First-principles data

We ran PBEsol on a monoclinic In4P3As(010) slab (Cm) (6.3 Å slab) and found that its computed Eg^dir is 1.178 eV.

We ran PW91 on the (001) face of monoclinic cobalt nickel silicide (CoNiSi2) (P21) (8.8 Å slab) (remark: doubtful: it includes the strain energy of another functional's geometry) and found that its E_surf is 1.28 J m⁻².

When hexagonal titanium tungsten germanide (TiWGe) (P-62m) is calculated with PET-OMat-S (machine-learned potential), the C44 is 86.23 GPa, the polycrystalline Poisson's ratio ν (Hill average) is 0.329, the aggregate compressional wave velocity VP is 5.148 km s⁻¹, the vt (polycrystal) is 2.598 km s⁻¹ and the ΘD (elastic) is 344.7 K.

When the (0001) face of hexagonal ReRu3 intermetallic (P63/mmc) (6.4 Å slab) is calculated with optB88-vdW, the computed energy band gap is 0.00 eV.

We ran PBEsol on MnTiO3-II and found that its a is 5.103 angstrom and its c is 13.82 angstrom. Experimentally, it has a = 5.205, c = 13.699 Å (II, 298 K).

When the (11-20) face of rhombohedral potassium zinc arsenide (K4ZnAs2) (R-3m) (11.4 Å slab) is calculated with PBEsol, the E_surf is 0.30 J m⁻².

When a 2D sheet of LiSbSe2 (biaxially strained in-plane by +1%) is calculated with PBEsol, the VBM depth below vacuum is 4.77 eV.

When a monoclinic Sn2SiGe3(010) slab (Cm) (H-capped slab of thickness 6.3 Å) is calculated with PBEsol+D3(BJ) (remark: doubtful: it includes the strain energy of another functional's geometry), the γ (relative to bulk and molecular H2) is 0.547 J m⁻².

We ran r2SCAN on a trigonal Al2PAs(11-20) slab (P3m1) (7.9 Å slab) and found that its VBM depth below vacuum is 5.94 eV.

We ran PET-OMAD-S+D3(BJ) (machine-learned potential) on monoclinic cadmium zinc bromide (CdZnBr4) (C2/m) and found that its G_VRH is 13.33 GPa, its Hill-averaged Young's modulus is 34.41 GPa and its polycrystalline Poisson's ratio ν (Hill average) is 0.290.

When a C_O center in η-carbide-type Zr4Pd2O (1 in every 4 substituted) is calculated with PBEsol, the a is 12.40 angstrom, the average distance from the dopant site to its 6 nearest neighbors is 2.282 angstrom and the relative change in volume per atom is 0.447 %.

When a 2D sheet of monoclinic hafnium titanium selenide (HfTiSe4) (C2/m) (2L) is calculated with LDA, the work function Φ is 5.60 eV.

We ran PBEsol on monoclinic aluminum tantalum oxide (AlTaO4) (C2/m) and found that its formation enthalpy is -2.96 eV/atom.

We ran rev-vdW-DF2 on a Hf_Mg[0] center (6-fold site) in monoclinic magnesium hafnium zirconium oxide (Mg4HfZrO8) (C2/m) (28-atom cell, chemical potentials of the pure elements) (remark: doubtful: it includes the strain energy of another functional's geometry) and found that its formation enthalpy is 1.53 eV.

When a Mo_Ta center (site 2 of 2) in monoclinic zirconium tantalum carbide (ZrTa4C5) (C2/m) (1 in every 12 substituted) is calculated with r2SCAN, the ΔE_sub is 1.56 eV.

When the (11-20) face of rhombohedral AgAl intermetallic (R-3m) (7.4 Å slab) is calculated with LDA, the E_surf is 1.08 J m⁻².

When a B_C center (next to 3 Cr and 3 Mo) in trigonal tantalum chromium molybdenum carbide (TaCrMoC3) (P3m1) (biaxial ε∥ = +1% on (0001), doping level 1/12) is calculated with PBE, the N(E) within ~0.4 eV of EF is 0.541 states/eV per atom, the near-EF spin polarization is -1.48 %, the M_tot per cell is 1.311 μ_B and the max. atomic spin moment ms is 1.113 μ_B.

We ran LDA on an orthorhombic BiVN2F2(010) slab (Cmmm) (3.8 Å slab) and found that its total magnetic moment per atom is 0.14 Bohr magnetons per atom.

When a rhombohedral In4NP3(11-20) slab (R3m) (6.1 Å slab) is calculated with PBEsol, the VBM depth below vacuum is 4.96 eV.

We ran r2SCAN on a Sc_In center in trigonal indium aluminum nitride (InAlN2) (P3m1) (1 in every 9 substituted) (remark: doubtful: it includes the strain energy of another functional's geometry) and found that its ΔE_sub is -3.69 eV.

We ran r2SCAN on a trigonal TaNbCN(11-20) slab (P3m1) (4.5 Å slab) and found that its N(E) within ~0.2 eV of EF is 0.673 states/eV per atom.

We ran PET-OMat-S (machine-learned potential) on hexagonal LiZrTa intermetallic (P63/mmc) and found that its formation enthalpy is 0.31 eV/atom.

We ran optB86b-vdW on a (110) slab of NiFe intermetallic (film thickness ~9 Å, {100}-oriented with respect to the parent cubic axes, Cu in place of the outermost Fe) and found that its N(E) within ~0.2 eV of EF is 0.888 states/eV per atom, its near-EF spin polarization is -57.03 % and its max. atomic spin moment ms is 2.732 μ_B.

We ran optB86b-vdW on the (010) face of orthorhombic indium antimonide (InSb) (Pmmn) (15.2 Å slab) and found that its work function Φ is 4.44 eV. In the lab, InSb (F-43m) shows a work function of 4.62 eV.

We ran PBEsol on the (010) face of monoclinic rubidium potassium rhenium arsenide (RbKRe4As4) (C2/m) (5.9 Å slab) and found that its N(E) within ~0.2 eV of EF is 0.967 states/eV per atom.

We ran PBEsol on the (001) face of manganosite (MnO) (13.0 Å slab) (remark: not the ground state) and found that its work function Φ is 3.09 eV.

When tetragonal EuAl4 intermetallic (I4/mmm) is calculated with PET-OMat-S (machine-learned potential), the formation enthalpy is -0.30 eV/atom.

When a F_i[0] center in trigonal tantalum tin selenide (TaSnSe4) (P-3m1) (24-atom cell, chemical potentials of the pure elements) is calculated with PBE+D3(BJ), the formation enthalpy is -1.58 eV.

We ran LDA on SnGe2N4 (P21/m) (remark: doubtful: it includes the strain energy of another functional's geometry) and found that its mixing energy relative to Sn3N4 and Ge3N4 in the P63/m structure is 35.73 meV per atom.

We ran PET-OMat-S (machine-learned potential) on orthorhombic tungsten molybdenum silicide (WMoSi4) (Cmme) (remark: without LO-TO splitting) and found that its ω_max(Γ) is 430 cm-1.

When vanadium on the tantalum site in trigonal TaWS3Se (P3m1) (1 in every 4 substituted) is calculated with MACE-MPA-0 (machine-learned potential) (remark: doubtful: it includes the strain energy of another functional's geometry), the ΔE_sub is 0.45 eV.

When a Ni(111) slab (10.0 Å slab) is calculated with PBE, the N(E) within ~0.2 eV of EF is 1.669 states/eV per atom, the near-EF spin polarization is -80.01 % and the max. atomic spin moment ms is 0.720 μ_B.